DFT results

## Ni2Re4Ti3 (No. 139)
r2SCAN meta-GGA results
energy given off on taking up solid Mg: 0.00 eV per atom

## As3Mn2Ni (No. 167)
r2SCAN meta-GGA results
largest atomic moment: 3.53 μB
magnetisation: 0.83 T
size of the spin polarisation at Fermi level: 0.0 %
lead of parallel spins over the best other order: 10 meV per magnetic atom